DFT results

* Pb5SSe3Te (space group Cm), neutral Se vacancy (site 1 of 3), 30-atom cell, from the pure elements: r2SCAN meta-GGA defect formation energy 2.54 eV